Calculated properties

DFT-HSE06 predicts that As4Te4 in P21/c has a calculated minimum vertical gap between the valence and conduction bands of 1.18 eV and a calculated band gap with SOC of 0.68 eV.
DFT-r2SCAN predicts that the (0 0 1) surface plane of Mg-Zr-Os compound MgZr3Os2 in P4/mmm (remark: on the Zr side of (001), next to Zr) has a r²SCAN co-adsorption energy of adjacent H2 fragments of -1.88 eV.